Computed values

Mg$_{2}$CdFeO$_{4}$ [P4/mmm, no. 123] (at 5 GPa) was studied in DFT (PBEsol), where its change in volume equals -4.194 %.
Within PBE+D3(BJ), InGaAlP$_{3}$ [Cm, no. 8] (+1% uniaxial strain along [010], other dimensions held) is found to have a hole mass (harmonic mean over directions) of 0.242 m_e.
Within vdW-DF-cx, Pd$_{2}$BiSb [P-6m2, no. 187] is found to have a density of states at the Fermi level of 0.470 states/eV per atom and a mean Fermi velocity of 8.444 10⁵ m/s.
TaNbN$_{2}$ [Pmma, no. 51] was studied in DFT (PBE), where its formation energy equals -1.1 eV/atom.